[r²SCAN molecular dynamics] AlN(0001), with OH on three in four of the top Al atoms and H2O on the rest, recoil ejection of Al(OH) from the surface, kick along the outward normal to the group Al(OH) as a whole, which has 3 Al-N bonds to the surface and whose Al lies 2.28 Å below the highest atom, 1.00 nm² cell at 0 K, one trajectory after a recoil of 12.62 eV (remark: may be off, as the trajectory didn't conserve energy well): m(Al(OH)) within the atomic spheres at t = 120.03 fs = 0.00 μ_B, m(Al(OH)) within the atomic spheres at t = 150.03 fs = 0.00 μ_B, m(Al(OH)) within the atomic spheres at t = 181.53 fs = 0.00 μ_B
[r²SCAN] cubic Y2O3, Si_Y–Zr_Y complex, q = -2, sites: Y (6 O at 2.25–2.33 Å) and Y (6 O at 2.28 Å) (remark: such values missed their lab check): oxygen 1s initial-state core-level shift (CLS) in binding energy with respect to the pristine crystal, for the one atom with the lower value among 2 inequivalent types 3.4 Å from the center of the defect = -1.25 eV, initial-state chemical shift of the oxygen 1s binding energy, referenced to the perfect lattice, for the atom with the higher value of 2 distinct kinds lying 3.4 Å from the centre of the defect = -0.21 eV, ΔE_B(O 1s) w.r.t. perfect bulk (initial-state approx., 1 atom, 4.4 Å from defect center) = -0.40 eV, ΔE_B(O 1s) w.r.t. perfect bulk (initial-state approx., 1 atom, 4.5 Å from defect center) = -0.23 eV, ΔE_B(O 1s) w.r.t. perfect bulk (initial-state approx., 1 atom, 4.8 Å from defect center) = -0.65 eV, ΔE_B(O 1s) w.r.t. perfect bulk (initial-state approx., 1 atom, 5.1 Å from defect center) = -0.66 eV
[LC-ωPBE-D3(BJ)/SMD//B3LYP-D4 with no outer waters and a literature proton hydration energy] aqueous half-reaction [Cu(NH3)(H2O)5]³⁺ + e⁻ ⇌ [Cu(NH3)(H2O)4]²⁺ + H2O (remark: the same calculation in ωB97M-V/SMD missed its lab check; the method's mean absolute error on like measurements is 0.44 V): standard potential E° vs. SHE = 3.39 V
[r²SCAN+rVV10//rev-vdW-DF2] AlCl3(ads) → AlCl2(ads) + Cl(ads) over Cp-precovered (3.7 per nm²) Al/Ni-terminated NiAl(110), 1.64 nm² surface supercell (remark: the same calculation in rev-vdW-DF2 missed its lab check on clean surfaces' barriers; an adsorbed state may be short-lived; the saddle has no imaginary mode on a rigid slab): activation barrier relative to the adsorbed reactant = 1.06 eV
[RPBE on rescaled r²SCAN geometries] cubic Cu (space group Fm-3m), pair of substitutional Co and F atoms on the Cu sublattice, 108-site supercell, pair separation 2.09 Å, lattice-site separation 2.53 Å, 4 common host neighbors (remark: the same calculation in r2SCAN missed its lab check on indium's pairs in Cu and Ag): E_bind (> 0 attractive, < 0 repulsive) = 0.015 eV
[r²SCAN ΔSCF on r²SCAN+rVV10 geometries] bare Mo(110), O atom (bonded to H and Si, and to Mo of the surface) of intact adsorbed SiMe3(OH), coverage 0.89 per nm² (remark: its lab check passed, but had no case like this): O 1s core-level binding energy relative to E_F (calibrated against one experimental peak) = 532.78 eV
[r²SCAN on r²SCAN+rVV10 geometries] hydroxylated monoclinic ZrO2 (-111) facet with 4.5 μ-OH groups per nm², intact adsorbed N2O, at a coverage of 0.75/nm²: adsorbate-induced VL shift vs. the surface before adsorption = -0.13 eV
[ωB97X-D3(BJ)] exit-channel complex of the gas-phase Ta(CH3O)5 + Si2H6 → Ta(CH3O)4(SiH3) + SiH3OCH3 silylation, 2S+1 = 1: r(Si–O) for the bond made in the reaction = 1.75 Å, Mayer bond index of the Si-O bond that the reaction creates = 0.75
[r²SCAN] amorphous phase of In-Ga-Zn-O with 1:3:6 cation stoichiometry, O atom (bonded to 4 Zn; 2.93 Å from the defect) at an O vacancy with one H 2.9 Å away (charge -1; as H on metal; the missing O was bonded to 1 Ga and 2 Zn; the metals nearest to the vacant site are Ga at 1.5 Å, Zn at 1.7 Å, Zn at 1.8 Å, Zn at 2.7 Å and Ga at 3.3 Å) (remark: such values missed their lab check; a learned potential made the glass; metals trap two of the electrons, and in HSE06 such forms are almost never as stable as charge +1): oxygen-17 quadrupolar coupling C_Q = 2.37 MHz, asymmetry η_Q of the quadrupole coupling tensor = 0.70
[r²SCAN+rVV10] Fe6/Ta(110), unreacted on the surface (remark: this method missed its lab check): flat-lying to heaped or upright conversion energy = 0.74 eV
[LAK on r²SCAN geometries] a-In-Zn-O (cation ratio In:Zn = 1:3), Zn atom (bonded to 4 O at 1.93 to 2.04 Å), quenched, defect-free, sample ID 7 (remark: such values missed their lab check; a learned potential made the glass): ⁶⁷Zn NQCC (C_Q) = 17.3 MHz
[RPBE//r²SCAN+rVV10] fluorinated wurtzite ZnO (10-10) surface with an F coverage of 11.9 nm⁻², ligand transfer F* + In(CH3)3 → CH3* + InF(CH3)2, which hands CH3 to a top Zn atom (originally bonded to 4 F and 1 O), surface unit cell of 1.34 nm² (remark: not checked against measurements; the surface is metastable, as it has a lower form): energy of the most stable bound state found, relative to the separated reactants = 0.01 eV, ΔE from the most strongly bound state found to the isolated products = 0.35 eV
[G0W0@ωB97X-D3(BJ)//ωB97X-D3(BJ)] gaseous Pt(OAc), name: (acetato)platinum (remark: not checked against measurements): ionisation energy of occupied level 7, counted from the highest, degenerate levels grouped = 9.9 eV, ionisation energy of occupied level 8, counted from the highest, degenerate levels grouped = 11.2 eV, ionisation energy of occupied level 9, counted from the highest, degenerate levels grouped = 11.4 eV, ionisation energy of occupied level 10, counted from the highest, degenerate levels grouped = 11.9 eV, ionisation energy of occupied level 11, counted from the highest, degenerate levels grouped = 12.2 eV, ionisation energy of occupied level 12, counted from the highest, degenerate levels grouped = 12.2 eV
[r²SCAN+rVV10//rev-vdW-DF2] CHCC* → CCC* + H* on Al/Ru-terminated RuAl(110) (remark: the same calculation in rev-vdW-DF2 missed its lab check; the slab's lower magnetic state isn't used): activation barrier relative to the adsorbed reactant = 0.89 eV
[ωB97M-V/C-PCM//B3LYP-D4] Br2-induced oxidation in water of the In–Sb linkage in an InCl2(H2O)–SbH2 cluster representing InSb, with 3 extra water molecules treated explicitly, 1 mol L⁻¹ etchant, oxidation via a multistep mechanism (remark: this method missed its lab check; includes the metal's uptake of water; the metal may hold too few waters): ΔG_RC relative to isolated reactants (T = 25 °C) = 11.7 kJ mol⁻¹, Gibbs energy of the intermediate relative to the separated reactants (with the bond whole and no new group other than water on the metal after the oxidant has split, 25 °C) = -173.3 kJ/mol, ΔG of the product complex vs. separated reactants (25 °C) = -236.8 kJ mol⁻¹
[harmonic transition-state theory on RPBE//rev-vdW-DF2] SiH3SiH2SiH2–H bond-breaking step Si3H8* → SiH3SiH2SiH2* + H* on Si-terminated TaSi2(10-12) with 3.9 N(CH3)2 nm⁻² preadsorbed, 1.53 nm² surface supercell (remark: an adsorbed state may be short-lived; it may split as it lands; the surface itself rearranges; the layer rearranges into a higher form than its reference, and a lower one may exist; the reactant is unbound in this method, so this means little): log10 of the forward rate coefficient in s⁻¹ at 200 °C = -9.8, log10 of the forward rate coefficient in s⁻¹ at 300 °C = -6.4, log10 of the forward rate coefficient in s⁻¹ at 400 °C = -4.1
[HISS] HfZrO4 (space group Pc), Ta on Hf's site next to interstitial H, net spin 1 μB at charge +1 and 0 μB at charge 0, in a metastable form at charge +1 (remark: one charge is never the lowest (negative U)): ΔQ in the one-dimensional configuration coordinate diagram (+1/0) = 4.60 amu^½ Å, largest shift in atomic position between the relaxed +1 and 0 charge states = 0.96 Å
[transition-state theory on rev-vdW-DF2//r²SCAN+rVV10] clean InN(0001)-(2×2) surface with In adatoms, reaction HCl(g) → Cl* + H* (dissociative adsorption; Cl goes to the In adatom and H to the In rest atom) at an adatom and the nearest rest atom (bare In and bare In), surface cell area 1.30 nm² (remark: r2SCAN+rVV10 missed its lab check on barriers; a barrierless path may exist; the path was followed in a higher electronic state; the surface has already gained unpaired spins): log10 of the rate constant in s⁻¹ from the adsorbed state at 400 °C = 11.1, log10 of the rate constant in s⁻¹ from the adsorbed state at 550 °C = 11.2
[r²SCAN+rVV10] amorphous SiO2 with 1.4 × 10¹⁴ free OH groups/cm², etch step (*O)SiF3 + HF(g) + HF(g) → *OH + HF(g) + SiF4(g) (HF breaking the last Si-O back bond, with a second HF as the proton's relay; once the site has reacted with 2 HF), four-coordinate Si site, Si-F = 1.56/1.57/1.58 Å and Si-O = 1.59 Å in the initial state, 1.59 Å bond dissociates, 1.45 nm² periodic cell (remark: one patch of a glass that a learned potential made; one site of one small amorphous model; the surface is metastable, as it has a lower form; charges from the smooth valence density): Bader charge of the reacting O atom at the transition state = -1.56 e, Bader charge of the reacting Si atom at the transition state = 3.29 e
[ωB97M-V/SMD//B3LYP-D4] fifth intermediate in the aqueous cleavage of the Ge-O bond of Ge(OH)3-OGe(OH)3 (a cluster model of GeO2) by oxalic acid, 3 further explicit waters, etchant at 1 mol/L, associative path; at this point: adduct: Ge-O WBO (bond to leaving group) = 0.33, IAO-derived charge of the germanium center = 1.70 e, leaving O atom charge (IAO) = -0.79 e
[PBEsol] polar orthorhombic (Pca21) HfO2 with Sr on 3.12% of the cation sites, compensating vacancies on 1.56% of the O sites and uncompensated vacancies on 1.56% of the O sites, stress-free, one quasi-random Hf31SrO62 cell (remark: not checked against measurements): bulk modulus (Voigt–Reuss–Hill average) = 206 GPa, shear modulus (Voigt–Reuss–Hill average) = 103 GPa
[r²SCAN-D4//ωB97X-D3(BJ)] gas-phase dissociative ionization e⁻ + PMe2(SiMe3) → PMe2⁺ + SiMe3 + 2 e⁻ (remark: not checked against measurements): thermodynamic energy threshold E_thr at 0 K = 10.86 eV
[r²SCAN + T-matrix and Boltzmann transport] ZnInGaO4 (space group R3m), Be on Zn's site, ordered model, neutral, 1e20 defects/cm³ (remark: this method missed its lab check; the real, disordered material conducts heat much less well): average inverse phonon lifetime due to defects at 0.5 THz = 0.022 ns⁻¹, average inverse phonon lifetime due to defects at 1 THz = 0.30 ns⁻¹, average inverse phonon lifetime due to defects at 1.5 THz = 1.9 ns⁻¹, average inverse phonon lifetime due to defects at 2 THz = 2.9 ns⁻¹
[r²SCAN+rVV10//rev-vdW-DF2] NH3* → NH2* + H* on Ir(211) already carrying 14.6 × 10¹⁴ F adatoms/cm², 1.09 nm² surface supercell (remark: the same calculation in rev-vdW-DF2 missed its lab check on clean surfaces' barriers; the layer has a lower arrangement that the search missed; the barrier may be too high, as the path starts above the reactants' lowest state; the surface itself rearranges; the layer rearranges into a higher form than its reference, and a lower one may exist): activation barrier relative to the adsorbed reactant = 2.73 eV, transition-state energy relative to the gas-phase reactant = 0.04 eV, transition-state destabilization relative to the clean surface, both energies referenced to the gas (positive = less stable) = 0.76 eV
[HSE06 ΔSCF on r²SCAN+rVV10 geometries] bare m-HfO2(-111) surface, F atom (bonded to Hf of the surface) of reacted SF4 (split into F3S (on Hf and O) and F (on Hf)), at a coverage of 0.76/nm² (remark: not checked against measurements; other products may be lower): F 1s core-level shift vs. the mean of the 4 F atoms bonded to S in gas-phase SF4 = -4.66 eV
[harmonic transition-state theory on RPBE//rev-vdW-DF2] *SiH3CH3 decomposition to *CH3 + *SiH3 over the Si-terminated (111) facet of NiSi2 already covered by 9.5 Cl adatoms per nm², 1.15 nm² surface supercell (remark: the barrier may be too high, as the path starts above the reactants' lowest state; the surface itself rearranges; the layer rearranges into a higher form than its reference, and a lower one may exist): log10 of the reactive sticking coefficient at 300 °C, neglecting site blocking by the layer = -43.1
[r²SCAN] wurtzite GaN (space group P63mc), Mg on Ga's site next to Mn on Ga's site, in its lowest form at each charge (remark: not checked against measurements): donor level (+/0) above E_v = 0.82 eV, dε(+1/0)/dP, referenced to the VBM = 3 meV/GPa, shift per unit pressure of the (+1/0) trap depth measured from the conduction band edge, E_C − E_T = 33 meV/GPa
[binary-encounter-Bethe (BEB) theory on G0W0 levels//ωB97X-D3(BJ)] gaseous Ta(NH2)3, name: triamidotantalum (remark: not checked against measurements): Maxwellian EII rate coefficient at kT_e = 2 eV = 3.4e-15 m³/s, Maxwellian EII rate coefficient at kT_e = 3 eV = 1.3e-14 m³/s, Maxwellian EII rate coefficient at kT_e = 5 eV = 4.5e-14 m³/s, Maxwellian EII rate coefficient at kT_e = 10 eV = 1.5e-13 m³/s
[r²SCAN] orthorhombic IrSi (space group Pnma), migration of the bromine interstitial, in its equilibrium configuration Br kicks out a host Si atom and occupies its site (remark: not checked against measurements; the lowest interstitial has a host atom off its site, which may take a high barrier to reach; the small cell strains the interstitial, raising its energy; the small cell strains the saddle, raising its energy): activation energy for migration in the (001) plane neglecting zero-point energy = 1.55 eV, energy barrier to diffusion parallel to the (001) plane including zero-point vibrational energy = 1.55 eV
[PBE0-D3(BJ)/SMD//B3LYP-D4] the aqueous cleavage of the Si-O bond of Si(CH3)F2-OSiH3 (a cluster model of a low-k organosilicate) by F⁻, 3 further explicit waters, etchant at 1 mol/L, associative path (remark: this method missed its lab check; no saddle was found, so a constrained structure stands in for it): ΔG of TS2 vs. separated reactants (Si–O cleavage, 25 °C) = 75.5 kJ mol⁻¹
[DD-PBE0] interstitially incorporated O2 molecule in amorphous gallium-zinc oxide (Ga:Zn molar ratio of 1:1) (remark: a learned potential made the glass; not checked against measurements, and a related check on crystals missed): std. dev. over void-side sites of the effective correlation energy U = 0.49 eV
[optB88-vdW//rev-vdW-DF2] RhCl(PF3)2* dissociation into RhCl(PF3)* and PF3* on Rh(211) with 7.9 preadsorbed NH per nm², 1.78 nm² surface supercell (remark: the same calculation in rev-vdW-DF2 missed its lab check on clean surfaces' barriers; the saddle has no imaginary mode on a rigid slab): transition-state energy relative to the gas-phase reactant = -2.56 eV